monoclinic HfO2 in P21/c, interstitial Mo (Mo_i), charge +1, spin 1/2, about C1 symmetry, nucleus: Mo with 6 O at 2.10 to 2.23 Å and 3 Hf at 2.58 to 2.70 Å, part of the defect and with the most spin / PBEsol on HSE06 geometries (remark: transition-metal guests' couplings missed their lab check; the orbital term is left out, and may be large) / isotropic ⁹⁵Mo hyperfine coupling a -57.8 MHz / axial ⁹⁵Mo hyperfine coupling b (A∥ = a + 2b) -22.0 MHz
diamond cubic Si in Fd-3m, Mo on Si's site, charge 0, spin 1, about Td symmetry, nucleus: Mo with 4 Si at 2.44 to 2.45 Å, part of the defect and with the most spin / PBEsol on HSE06 geometries (remark: transition-metal guests' couplings missed their lab check; the orbital term is left out, and may be large) / isotropic ⁹⁵Mo hyperfine coupling a 15.6 MHz / axial ⁹⁵Mo hyperfine coupling b (A∥ = a + 2b) 0.00 MHz